## 6-atom Ta nanocluster on the CH3-capped Si(111) surface, one CH3 per top Si atom, lowest-energy geometry found, no chemical reaction with the support
DFT-PBEsol results
remark: the same calculation in r2SCAN+rVV10 missed its lab check
formation energy per metal atom (reference: bulk metal): 3.27 eV
mean adsorption energy per atom relative to free atoms (positive = exothermic): 5.67 eV

## Ru_5 on clean Ti-terminated TiN(111), lowest-energy geometry found, no chemical reaction with the support
RPBE results
remark: the same calculation in r2SCAN+rVV10 missed its lab check; a much lower form may have been missed; a larger cell may hold a lower, longer shape; the slab's magnetism may be an artefact
formation energy per metal atom (reference: bulk metal): 0.11 eV
mean adsorption energy per atom relative to free atoms (positive = exothermic): 5.87 eV
E_frag (3 + 2 atoms, fragments adsorbed): -0.45 eV